First-principles data

r2SCAN on r2SCAN+rVV10 geometries gives a C atom (bonded to H and 2 C; C-C 1.41 Å; one of 3 alike) of intact adsorbed MgCp2 on amorphous Al2O3 with 7.2 OH per nm² (coverage 0.90 per nm²) (remark: one small patch, and a learned potential made the glass; the surface is metastable, as it has a lower form; partly dissociated, with a bond stretched by over 18%; a bond of the surface opens) a Q$_{Bader}$ of C (ground state) of 0.01 e, a Bader charge of C with the core hole (hole charge included) of -1.24 e, an adsorbate Bader electron gain in the core-hole state (overstates charge transfer) of 0.11 and a range of initial-state C 1s core-level shifts among like atoms (max − min) of 0.14 eV.
r2SCAN on r2SCAN+rVV10 geometries gives a C atom (in C4H12N, which has no bond to the surface; bonded to 2 H, N and C; one of 2 alike) of reacted HNEt2 (turned into C4H12N (with H from the slab, with no bond to the surface)) on amorphous SiO2 with 4.1 OH per nm² (coverage 0.69 per nm²) (remark: one small patch, and a learned potential made the glass; the surface is metastable, as it has a lower form; other products may be lower) a Q$_{Bader}$ of C (ground state) of 0.32 e, a Bader charge of C with the core hole (hole charge included) of -0.78 e, an adsorbate Bader electron gain in the core-hole state (overstates charge transfer) of 0.07 and a range of initial-state C 1s core-level shifts among like atoms (max − min) of 0.20 eV.
r2SCAN on r2SCAN+rVV10 geometries predicts that a C atom (bonded to O and 2 C, and to O of the surface) of intact adsorbed hexafluoroacetylacetone (enol) on bare monoclinic HfO2(-111) (coverage 0.76 per nm²) (remark: at best metastable, as a reacted form is lower) has a Q$_{Bader}$ of C (ground state) of 1.10 e, a Bader charge of C with the core hole (hole charge included) of -0.01 e and an adsorbate Bader electron gain in the core-hole state (overstates charge transfer) of 0.66.
r2SCAN on r2SCAN+rVV10 geometries predicts that a C atom (bonded to 3 H and N; one of 8 alike) of intact adsorbed Hf(NMe2)4 on clean Mo(110) surface (coverage 0.89 per nm²) (remark: the hole is probably overscreened in this small cell; a charge-transfer final state, so the main line may lie higher) has a Bader charge of C with the core hole (hole charge included) of -0.77 e and an adsorbate Bader electron gain in the core-hole state (overstates charge transfer) of 0.76.
r2SCAN on r2SCAN+rVV10 geometries predicts that a C atom (bonded to 3 H and Al; one of 2 alike) of intact adsorbed AlMe2Cl on TiN(111) covered by 2/3 ML O + 1/3 ML OH, both on the N sites that continue the bulk lattice (coverage 1.08 per nm²) (remark: an idealized termination; the hole is probably overscreened in this small cell) has a Bader charge of C with the core hole (hole charge included) of -1.36 e and an adsorbate Bader electron gain in the core-hole state (overstates charge transfer) of 0.20.
r2SCAN on r2SCAN+rVV10 geometries predicts that a C atom (bonded to 3 H and C; one of 3 alike) of intact adsorbed AlEt3 on pristine RuAl (110) facet (coverage 1.00 per nm²) has a Q$_{Bader}$ of C (ground state) of 0.02 e, a Bader charge of C with the core hole (hole charge included) of -1.09 e, an adsorbate Bader electron gain in the core-hole state (overstates charge transfer) of 0.49 and a range of initial-state C 1s core-level shifts among like atoms (max − min) of 0.51 eV.
r2SCAN on r2SCAN+rVV10 geometries predicts that a C atom (bonded to 3 H and Si; one of 3 alike) of intact adsorbed SiMe3Cl on amorphous InGaZnO$_4$ surface at a coverage of 6.9 OH per nm² (coverage 0.86 per nm²) (remark: one small patch, and a learned potential made the glass; the surface is metastable, as it has a lower form; partly dissociated, with a bond stretched by over 18%; at best metastable, as a reacted form is lower) has a Q$_{Bader}$ of C (ground state) of -0.71 e, a Bader charge of C with the core hole (hole charge included) of -1.41 e, an adsorbate Bader electron gain in the core-hole state (overstates charge transfer) of 0.09 and a range of initial-state C 1s core-level shifts among like atoms (max − min) of 0.19 eV.
r2SCAN on r2SCAN+rVV10 geometries predicts that a C atom (bonded to 2 H, N and C) of intact adsorbed BuNH2 on Ru(0001), with a full layer of H in fcc hollows (coverage 0.99 per nm²) (remark: the hole is probably overscreened in this small cell) has a Bader charge of C with the core hole (hole charge included) of -0.76 e and an adsorbate Bader electron gain in the core-hole state (overstates charge transfer) of 0.32.